Simulation summary

According to PBEsol on HSE06 geometries, Cl on C's site next to Ti on Si's site in 4H-SiC (P63mc) (4H polytype, charge -1, spin 1, on the quasi-cubic site of C and the quasi-cubic site of Si, about Cs symmetry, nucleus: Si with 4 C at 1.82 to 1.94 Å, 2.69 Å from the atom with the most spin, mean of 2 alike) (remark: the isotropic part lacks core polarization) has an A_iso(²⁹Si) of -13.1 MHz and a b(²⁹Si) (A∥ = a + 2b) of -0.22 MHz.

At the r2SCAN on r2SCAN+rVV10 geometries level, the reaction Hf-N + H2 → Hf-H + H-N of one molecule with one Hf-N bond in Hf2Si2O5N2 (amorphous) (at the bond site of the lowest-energy saddle point identified) (remark: barely checked against measurements; a learned potential made the glass; probably about 0.2 eV too low, to judge by coupled cluster on molecules; the search is unsure in glasses with a metal; not counting bonds whose product is barely a minimum; the attacked bond doesn't fully break) shows an activation barrier ΔE‡ referenced to the molecule's most stable precursor state at the bond of 0.42 eV.

According to DFT-r2SCAN, an O atom (bonded to 4 Zn; 2.97 Å from the defect) at an O vacancy holding one H (charge +1; as H on metal; the missing O was bonded to 1 Ga and 3 Zn; nearest metals Zn at 1.7 Å, Zn at 2.1 Å, Zn at 2.2 Å, Ga at 3.0 Å and Zn at 3.4 Å) in amorphous gallium-zinc oxide (1:5 Ga:Zn) (remark: not checked against measurements; a learned potential made the glass; without the cell's charged background, about 0.2 eV higher per unit of positive charge; with the core hole its sign may differ) has an initial-state O 1s core-level binding energy shift relative to the O average in the defect-free film of 0.12 eV and an initial-state O 1s core-level shift (CLS) from the same atom's binding energy in the pristine structure of 0.09 eV.

According to ωB97M-V/SMD//B3LYP-D4, the acidic hydrolysis of Ge(OH)3-OSiH3 (model cluster for the oxide of SiGe) at its Ge–O bond using H3O⁺ in aqueous medium (explicit solvation by 2 further H2O, 1 mol dm⁻³ etchant, by an associative mechanism) (remark: this method missed its lab check; the change with temperature is unreliable; probably too high, as the hydronium must stay beside the bond) has a ΔG‡(80 °C, largest rise from reactants or any earlier minimum) of 66.4 kJ mol⁻¹, a log10 of the Eyring rate constant per bond (s⁻¹) at 80 °C and 1 M etchant of 3.0, a ΔG‡(160 °C, largest rise from reactants or any earlier minimum) of 82.0 kJ mol⁻¹ and a log10 of the Eyring rate constant per bond (s⁻¹) at 160 °C and 1 M etchant of 3.1.

At the r2SCAN-D4//ωB97X-D3(BJ) level, the protonolysis reaction BBr2Cl(g) + HCl(g) → BBrCl2(g) + HBr(g) shows a H(products) − H(reactants) at 298 K of -11.8 kJ mol⁻¹.

According to optB86b-vdW on r2SCAN geometries, vacancy-mediated migration of indium in hexagonal MoP (P-6m2) (Mo sublattice, paired with V_Mo, rich limits at the elemental references or the onset of spontaneous vacancy formation, other compounds not considered) (remark: the same calculation in r2SCAN missed its lab check; a structure wasn't relaxed in its final electronic state; a saddle isn't fully relaxed; diffusion in real samples may be far faster) has a diffusion activation energy at the equilibrium vacancy concentration under Mo-rich conditions of 5.80 eV and a diffusion activation energy at the equilibrium vacancy concentration under P-rich conditions of 4.43 eV.

At the HISS level, gold on a lattice site paired with germanium on a lattice site in Si (overall spin moment 2 μB when the defect charge is +1, 3 μB when it is 0) (remark: the spin is unsure) shows a total mass-weighted distortion ΔQ (+1/0) of 1.52 amu^½ Å and a ΔR_max between charge states +1 and 0 of 0.07 Å.

According to rev-vdW-DF2, the band of the rock of CH3 bonded to N (mixed with the antisymmetric N-C stretch of CH3 bonded to N; the 4th highest in wavenumber of 4 such; one mode per cell) at the reacting site before the step O-H* + O-SiMe2(NMe2)* → (O)2SiMe2* + HNMe2 (earlier: SiMe2(NMe2)2 binds at O-H and loses NMe2 as HNMe2) on a-InGaZnO4 terminated by OH at an areal density of 6.9 nm⁻² (cell area 1.2 nm²) (remark: not checked against measurements; one small patch, and a learned potential made the glass) has an infrared band strength per cell for out-of-plane polarisation of 0.7 km/mol.

At the DD-PBE0 on HSE06 geometries level, Al on Ge's site next to N on Ge's site in diamond-cubic Ge (Fd-3m) (at the measured lattice, charge -1, spin 1/2, about Cs symmetry, nucleus: Ge with 4 Ge at 2.45 Å, 4.06 Å from the atom with the most spin) (remark: this charge is never the stable one) shows a Voronoi spin population of the atom of 0.031 electrons.

At the r2SCAN with semicore states level, an O atom (bonded to 1 In and 2 Ga at 1.85 to 2.18 Å) in amorphous In-Ga-Zn oxide (In:Ga:Zn = 2:3:1) (defect-free, quenched sample 5) (remark: such values missed their lab check; a learned potential made the glass) shows a ¹⁷O QCC (C_Q) of 5.62 MHz.

According to DFT-HSE06, Si on Hf's site next to Si on Hf's site in HfO2 (Pca21) (charge -1, spin 1/2, about C1 symmetry, nucleus: O with 3 Hf at 2.05 to 2.19 Å, 2.74 Å from the atom with the most spin) (remark: this charge is never the stable one; the electron may be partly the host's own) has a smallest-magnitude principal value of the ¹⁷O hyperfine tensor of -16.3 MHz, a ¹⁷O principal hyperfine coupling constant (middle by magnitude) of -16.4 MHz, a ¹⁷O HFC principal value Aii (greatest in magnitude) of -26.1 MHz and a core-polarization contribution to the ¹⁷O isotropic hyperfine coupling constant of 2.08 MHz.

At the optB86b-vdW level, a HfSe2-supported ZrSSe layer (Se-Zr-S upward) in AbC BaC registry (anion positions in capital letters, lowest plane first, strained to remove the lattice mismatch) (remark: not checked against measurements) shows a change in electrostatic potential from the bottom vacuum to the top vacuum of -87.9 mV, an ω_shear (rigid layers) of 13.8 cm^-1 and a rigid-layer breathing mode frequency of 31.2 cm^-1.

At the LAK on r2SCAN geometries level, AlN (P63mc) with C on 6.25% of the Al sites (3.0×10²¹ cm⁻³) (periodic array of neutral dopants, at the undoped r2SCAN lattice, site symmetry m, no spin-orbit coupling) (remark: not checked against measurements) shows a spin magnetic moment per dopant atom of 1 μ_B, an atom-resolved magnetic moment M(C) of 0.48 μ_B and a moment carried by the atoms neighbouring carbon of 0.07 μ_B.

According to DD-PBE0 on HSE06 geometries, substitutional carbon on the oxygen site paired with substitutional hafnium on the zirconium site in m-ZrO2 (charge -1, spin 1/2, on the O site with 4 Zr at a mean 2.21 Å, about C1 symmetry, nucleus: O with 4 Zr at 2.13 to 2.32 Å, 2.7 Å from the atom with the most spin) (remark: this charge is never the stable one) has a ¹⁷O hyperfine coupling (Axx + Ayy + Azz)/3 of -16.6 MHz, an anisotropic ¹⁷O hyperfine coupling constant b (A∥ = a + 2b) of -5.34 MHz, an electric quadrupole interaction constant eQV_zz/h of O-17 of -0.81 MHz and a Voronoi spin population of the atom of 0.036 electrons.

At the r2SCAN+rVV10 level, a shorted capacitor of tetragonal (P4mm) BaTiO3 (001) between O-ended IrO2(110) electrodes (11 cation planes thick, ending in BaO, rutile IrO2 strained to fit the film, single domain, polarity named as it started, at the interface that the polarization points toward) (remark: not checked against measurements; the film didn't stay uniform, so its phase and any polarization are only the starting ones; an interface reacted) shows a d(outermost film cations–first electrode plane) of 2.00 Å, a buckling of the first electrode layer of 0.04 Å, a Bader charge per unit area of the electrode half nearer the interface of -1.83 e/nm², a Bader atomic charge averaged over the film's outermost O atoms of -1.17 e and a maximum protrusion of film oxygen beyond the film's outermost cations of 1.07 Å.

According to DFT-r2SCAN, an O atom (bonded to 2 In and 1 Zn; 2.61 Å from the defect) at an O vacancy holding two H (charge 0; as two H on metals; the missing O was bonded to 3 In; nearest metals In at 2.1 Å, In at 2.2 Å, In at 2.2 Å, In at 3.0 Å and In at 3.4 Å) in amorphous mixed oxide of indium, gallium and zinc in the atomic proportions 4:1:1 (remark: such values missed their lab check; a learned potential made the glass) has a ¹⁷O QCC (C_Q) of 6.58 MHz and an electric field gradient asymmetry parameter of 0.39.

According to a collision-limit estimate on r2SCAN-D4//PBE0-D3(BJ), the gas-phase reaction NbF5(PH3) → NbF5 + PH3 (remark: not checked against measurements) has a log10 of an upper bound on the high-pressure rate constant in s⁻¹ at 200 °C of 11.7, a log10 of an upper bound on the high-pressure rate constant in s⁻¹ at 300 °C of 12.5 and a log10 of an upper bound on the high-pressure rate constant in s⁻¹ at 400 °C of 13.1.

According to HSE06 on r2SCAN geometries, the O atom (of those within 4 Å) whose 1s level changes most at an O vacancy holding one H (charge -1; with two electrons trapped on metals) in amorphous In-Zn oxide (In:Zn = 1:5) (remark: such values missed their lab check; a learned potential made the glass; most sites may ionize in a larger cell; some sites include a lasting rearrangement of the glass; most sites are probably less stable than at charge +1) has an average magnitude of C_Q = e²qQ/h for ¹⁷O across 19 sites of 2.54 MHz, a minimum absolute nuclear quadrupole coupling constant C_Q of oxygen-17 among 19 sites of 0.85 MHz, a ¹⁷O NMR quadrupolar coupling magnitude abs(C_Q), highest of 19 sites of 4.86 MHz, a ¹⁷O NQCC (C_Q) magnitude scatter (1σ, N = 19 sites) of 1.17 MHz, a 4-site mean of the magnitude of C_Q = eQV_zz/h for O-17 bound to 2 In and 2 Zn of 2.37 MHz and a 7-site mean of the magnitude of C_Q = eQV_zz/h for O-17 bound to 1 In and 3 Zn of 1.92 MHz.

At the r2SCAN+rVV10 level, the etch step *In + *OH + HF(g) + HF(g) → *In-F + HF(g) + H2O(g) (HF turning OH into H2O, with a second HF as the proton's relay) on hydroxylated bixbyite In2O3(111) with 3.4 OH per nm² in bridging sites (1.78 nm² surface cell) (remark: not checked against measurements; a barrierless path may exist; a higher saddle may lie on the way; includes a rearrangement after desorption; the saddle covers only a later part of the step; the saddle may be that of another motion) shows a largest forward energy span between any two states of the reaction profile, including desorption of 2.05 eV.

According to rev-vdW-DF2//r2SCAN+rVV10, the reaction Sc(CO)2* + 3 F* → Sc vacancy + ScF3(CO)2(g) at a top Sc atom (originally bonded to 6 F) on ScF3(100) at its sixfold site (1.62 nm² cell) (remark: not checked against measurements; a state may be metastable; includes a rearrangement of the surface; the vacancy's form may be peculiar to r2SCAN+rVV10) has an E_des(etch product) of 2.90 eV.

According to r2SCAN+rVV10, an isolated slab with 8 metal-atom layers built from bulk ferroelectric Pca21 Hf0.5Zr0.5O2 in the (101) orientation (polar axis along c, alternating Hf and Zr planes, 3 HCl adsorbed per 37 Å² surface cell on each side) (remark: not checked against measurements; it may have no barrier to the lower form; only metastable) has an average bond length d_avg in cation layer 1 counted from the face on the positive side of the polarization of 2.235 Å, an average bond length d_avg in cation layer 2 counted from the face on the positive side of the polarization of 2.148 Å, an average bond length d_avg in cation layer 3 counted from the face on the positive side of the polarization of 2.115 Å, an average bond length d_avg in cation layer 4 counted from the face on the positive side of the polarization of 2.123 Å, an average bond length d_avg in cation layer 5 counted from the face on the positive side of the polarization of 2.134 Å and an average bond length d_avg in cation layer 6 counted from the face on the positive side of the polarization of 2.119 Å.

At the r2SCAN+rVV10 level, wurtzite AlN with zirconium substituted on 6.25% of cation sites and a compensating cation-vacancy concentration of 2.08% of cation sites ((0001) film, εxx = εyy = +1%, single SQS cell (Al44Zr3N48), lowest unconstrained switching pathway found, 48 f.u. switched) shows a volume per cation site at the transition state of 21.66 Å³, a transition-state c/a ratio of 1.554 and a theoretical bandgap (at the transition state) of 2.7 eV.

At the binary-encounter-Bethe (BEB) theory on G0W0 levels//ωB97X-D3(BJ) level, gaseous WF2Cl (name: chlorodifluorotungsten) (remark: not checked against measurements) shows a maximum total electron-impact ionization cross section of 10.7 Å² and a peak position of the electron-impact ionization cross section of 84 eV.

According to LAK on r2SCAN geometries, a Zn atom (bonded to 4 O; to 5 O without the defect; 2.41 Å from the defect) at an O vacancy holding two H (charge +2; as one H on metal and a hydroxyl; the missing O was bonded to 3 In and 1 Zn; nearest metals In at 2.1 Å, In at 2.1 Å, In at 2.6 Å, Zn at 2.9 Å and In at 3.2 Å) in amorphous indium-zinc oxide (2:1 In:Zn) (remark: such values missed their lab check; a learned potential made the glass) has a ⁶⁷Zn NMR quadrupolar coupling parameter C_Q of 31.0 MHz.

At the DFT-r2SCAN level, a Ga atom (neighbours O at 1.82, 1.86 and 1.90 Å; H at 1.53 Å; nearest metal In at 3.00 Å; 1.53 Å from the defect) at an O vacancy holding one H (charge -1; as H on metal; the missing O was bonded to 2 In and 2 Ga; nearest metals In at 1.6 Å, In at 2.0 Å, Ga at 2.2 Å, Ga at 3.0 Å and Ga at 3.3 Å) in amorphous In-Ga oxide (In:Ga = 2:1) (remark: not checked against measurements; a learned potential made the glass; it may ionize in a larger cell; metals trap two of the electrons, and in HSE06 such forms are almost never as stable as charge +1; includes a lasting rearrangement of the glass; without the cell's charged background, about 0.2 eV higher per unit of positive charge; with the core hole its sign may differ) shows an initial-state Ga 1s core-level binding energy shift relative to the Ga average in the defect-free film of -0.26 eV and an initial-state Ga 1s core-level shift (CLS) from the same atom's binding energy in the pristine structure of -0.22 eV.

At the DFT-PBEsol level, tungsten diffusing through bulk copper (remark: the same calculation in r2SCAN missed its lab check) shows a migration energy of the substitutional tungsten–copper vacancy complex of 1.14 eV.

At the rev-vdW-DF2 level, F at a subsurface interstitial site of the CsCl-structured RuSi(110) surface terminated by both Ru and Si (F areal density 1.4 nm⁻², energetically preferred site in the top 2.15 Å of the solid) (remark: this method missed its lab check on pure metals; a host atom moved far off its site; metastable, as a structure with a displaced host atom lies lower) shows a reaction energy for HF(g) → F(absorbed) + ½ H2(g) (negative if exothermic) of 4.19 eV and an energy difference ΔE with respect to F at the surface adsorption site of 5.09 eV.

According to r2SCAN on PBEsol geometries, amorphous Ni60Al15N25 (a-Ni60Al15N25) (MQ structure, ferromagnetic initial magnetization) (remark: some light atoms bonded to each other; this functional tends to overestimate metals' moments; a learned potential made the glass) has an average absolute atomic magnetic moment of 0.02 μ_B and a largest local magnetic moment magnitude of 0.48 μ_B.

At the DFT-PBEsol level, an adsorbed Ru monomer on Pt(111) stretched biaxially by 1.5% shows a shortest adatom–Pt bond length at the global-minimum site of 2.39 Å, a height h at the preferred adsorption site, above the top atom of the clean surface of 1.55 Å, a net atomic charge from Bader analysis at the most stable site of 0.41 e, an adatom spin moment magnitude (Hirshfeld) at the preferred adsorption site of 1.79 μ_B and an energy cost of moving from the fcc to the hcp hollow of 0.188 eV.

At the HSE06 on r2SCAN geometries level, AlAs (F-43m) with C replacing 3.12% of the Al atoms (6.8×10²⁰ cm⁻³) (without spin-orbit coupling, periodic arrangement of neutral dopant atoms, undoped bulk r2SCAN cell dimensions) (remark: not checked against measurements; one dopant per cell can't show mixed charge states) shows a host-band free-carrier count per dopant of 0.00.

At the PBEsol ΔSCF on r2SCAN+rVV10 geometries level, a C atom (bonded to H and 2 C; one of 3 alike) of intact adsorbed pyridine on hydroxylated hexagonal La2O3(0001) surface at a coverage of 10.0 OH nm⁻² (θ = 0.83 nm⁻²) (remark: its lab check passed, but had no case like this; one of several forms of this termination; the surface is metastable, as it has a lower form; a little less sure, as it converged slowly) shows a C 1s BE (vs. E_vac of the adsorbate-free surface, one-point calibration to experiment) of 289.86 eV.

According to rev-vdW-DF2, AlH(CH3)2Cl adsorbed on the Al/Cu-terminated (001) surface of η2-CuAl, indexed with b < c < a has a net atoms-in-molecules (AIM) charge of the adsorbate of -0.91 e, an adsorption-induced work function change at a coverage of one adsorbate per 1.23 nm² of 0.16 eV and a highest-frequency harmonic mode of the adsorbate of 3001 cm^-1.